## (101̄0) hexagonal SrAl surface (P6₃/mmc, #194), thickness t = 7.7 Å
PBEsol results
mean distance to the nearest neighbour: 2.937 Å
distance between the film's outermost nuclei: 6.486 Å
shortest distance between two atoms: 2.483 Å

## trigonal SrHfB₂C₂ (P3̄m1, #164), O dopant on a C site (OC), substituted fraction x = 1/8
PBEsol results
substitution energy: -0.36 eV

## rhombohedral Ta₂NbWC₃ (R3m, #160), neutral W-on-Ta antisite defect (WTa) (3-fold site), vs. pure elements, 28 atoms/cell
PBEsol results
defect formation energy: 0.71 eV

## NaFeS2O8 (C2/m), Ru substituting for Fe, 1 in 4
r2SCAN+rVV10 results
remark: not the ground state
net spin moment of the cell: 16 μB
largest spin moment on one atom: 4.064 μB